An O atom (bonded to 4 Zn; 3.15 Å from the defect) at interstitial H (charge +1; as a hydroxyl; nearest metals Ga at 2.2 Å, Zn at 2.3 Å, Zn at 2.4 Å, In at 3.1 Å and Ga at 3.1 Å) in amorphous InGaZnO4 of low density (4.75 g/cm³) was studied in HSE06 on r2SCAN geometries (remark: such values missed their lab check; a learned potential made the glass; includes a lasting rearrangement of the glass), where its ¹⁷O quadrupolar coupling constant C_Q equals 2.36 MHz.